amorphous InGaZnO4 (cooled at 270 K/ps), O atom (bonded to 2 In and 1 Ga at 1.84 to 2.13 Å), defect-free, quenched sample 8 | LAK on r²SCAN geometries (remark: such values missed their lab check; a learned potential made the glass) | ¹⁷O QCC (C_Q): 4.73 MHz